DFT results

EAM (force field) run on Ag1 Cu2 Pt1 in P2/m finished: bulk elastic modulus = 127 GPa
DFT-r2SCAN run on ordered GaP₀.₆Sb₀.₄ in R3m, +1% biaxial strain in the (11-20) plane (remark: without LO-TO splitting) finished: maximum zone-center phonon frequency (no LO-TO splitting) = 359 cm-1
PET-OMAD-S (machine-learned potential) run on ordered In₀.₂₅Ga₀.₅Al₀.₂₅As in I-42m finished: softest optical mode frequency at q = 0 (negative if unstable) = 58.15 cm-1
DFT-PBEsol run on Cs4Pt2S2TeSe in Cm (remark: doubtful) finished: ⟨ε_∞⟩ = 6.426, static refractive index n(0) averaged over directions = 2.535
DFT-r2SCAN run on Au1 Ga1 Ni2 in P4/mmm, -1.2% biaxial strain in the (001) plane (remark: without LO-TO splitting) finished: maximum zone-center phonon frequency (no LO-TO splitting) = 242 cm-1
DFT-r2SCAN run on ordered LaW₂PbSi₀.₅Ge₀.₅C in I4mm finished: mass density = 11.54 g/cc, nearest-neighbor distance averaged over all atoms = 2.412 angstrom, a-axis length = 6.048 angstrom, lattice parameter c = 12.21 angstrom, mean separation ⟨d⟩ between germanium and its 5 closest neighbors = 2.613 angstrom, mean separation ⟨d⟩ between lead and its 5 closest neighbors = 2.869 angstrom
DFT-PBEsol run on CuO in F-43m, -1.2% uniaxial strain along [110] finished: average DOS within approximately ±0.2 eV of the Fermi level = 1.162 states/eV per atom, mean carrier speed at the Fermi energy = 2.832 10⁵ m/s, elastic strain energy = 0.235 meV atom⁻¹, uniaxial tensile stress (negative in compression) = -0.593 GPa
DFT-PBEsol run on Ca2 Pt3 Zn1 in R-3m finished: bulk elastic modulus = 127 GPa
mBEEF run on Al1 As1 Ga3 N3 in Pm, +2.4% biaxial strain in the (001) plane, other dimensions held finished: average DOS within approximately ±0.2 eV of the Fermi level = 0.038 states/eV per atom
r2SCAN+D3(BJ) run on Bi1 Nb1 O4 in Cmc2₁ (remark: doubtful: it includes the strain energy of another functional's geometry) finished: E_form = -2.30 eV atom⁻¹
PET-OMat-S (machine-learned potential) run on C2 Si1 Ti1 in R3m, +1% uniaxial strain along [0001] finished: atomic volume = 12.0 A^3/atom
DFT-PBEsol run on Cs1 N2 V1 in Fd-3m (remark: without LO-TO splitting) finished: maximum zone-center phonon frequency (no LO-TO splitting) = 1037 cm-1
DFT-r2SCAN run on Ag1 Bi1 Mg1 in C2/m finished: softest optical mode frequency at q = 0 (negative if unstable) = 30.10 cm-1
DFT-HSE06 run on Ir1 Rb1 S2 in R-3m, on the lattice of CsIrS2 finished: calculated band gap = 2.23 eV
DFT-PBEsol run on ordered Mg₀.₂₅Cd₀.₅Zn₀.₂₅S in P-42m finished: ⟨ε_∞⟩ = 5.615, static refractive index n(0) averaged over directions = 2.369, n_e − n_o = 0.013
DFT-r2SCAN run on ordered NbAs₀.₂₅P₀.₇₅ in C2, +1.5% biaxial strain in the (001) plane, other dimensions held finished: calculated band gap = 0.00 eV